Computed values

r²SCAN run on orthorhombic Ag₃SiF₈ in C222 finished: cell volume per atom = 16.3 Å^3/atom
r²SCAN run on tetragonal Y₂VPd₉ in P4/mmm finished: cell volume per atom = 16.3 Å^3/atom
r²SCAN run on tetragonal Ac₂Mn₂O₃Se₂ in I4/mmm finished: cell volume per atom = 19.1 Å^3/atom
r²SCAN run on Sc4MnZn3 in P4/mmm finished: cell volume per atom = 18.7 Å^3/atom
r²SCAN run on orthorhombic ScMgCu₁₀ in Pmmm finished: cell volume per atom = 13.6 Å^3/atom
r2SCAN+rVV10 run on triclinic C₁₅H₁₅N₃O₅Zn in P1̄ finished: cell volume per atom = 9.2 Å^3/atom
r²SCAN run on trigonal VWP₂ in P3̄m1 finished: cell volume per atom = 13.8 Å^3/atom
r2SCAN+rVV10 run on monoclinic RbICl₆ in C2/c finished: cell volume per atom = 28.2 Å^3/atom